DFT results

| Compound | Case | Method | Remark | Result |
|---|---|---|---|---|
| the reaction HCHO* → CH2* + O* on Ir(111) precovered with 7.8 CO per nm² | 1.03 nm² cell | optB88-vdW//rev-vdW-DF2 | the same calculation in rev-vdW-DF2 missed its lab check on clean surfaces' barriers; the layer rearranges into a higher form than its reference, and a lower one may exist | activation energy (Ea) relative to the adsorbed reactant state 1.10 eV; reverse barrier height, Eb,rev, from products at infinite separation on the surface 0.94 eV; apparent activation energy relative to the gas-phase reactant 0.43 eV; transition-state energy relative to that on the clean surface, both referenced to the gas phase 0.51 eV |
| reaction Ru(CH2CHCHCH2)(PhEt)* → Ru(CH2CHCHCH2)* + PhEt* on Ru(0001) precovered with 7.5 NH per nm² | 1.59 nm² cell, PhEt: ethylbenzene | RPBE//rev-vdW-DF2 | an adsorbate's ring lies on the surface, and has nearly left its metal; the layer has a lower arrangement that the search missed; the saddle has no imaginary mode on a rigid slab; the reactant is unbound in this method, so this means little; the top lies below the separated reactants or products | activation energy (Ea) relative to the adsorbed reactant state -0.06 eV |
| MoOCl3(ads) → MoCl3(ads) + O(ads) on Mo(110) at a Zn precoverage of 14.3 nm⁻² | surface cell area 1.12 nm² | RPBE//rev-vdW-DF2 | - | activation energy (Ea) relative to the adsorbed reactant state 1.77 eV; apparent activation energy relative to the gas-phase reactant 1.34 eV; transition-state energy relative to that on the clean surface, both referenced to the gas phase 4.06 eV |
| dissociative step O2* → 2 O* on the Rh(111) slab precovered to 1.3 hfac nm⁻² | 1.57 nm² cell, hfac: hexafluoroacetylacetonate | rev-vdW-DF2 | this method missed its lab check on clean surfaces' barriers | activation energy (Ea) relative to the adsorbed reactant state 0.13 eV; reverse barrier height, Eb,rev, from products at infinite separation on the surface 2.75 eV |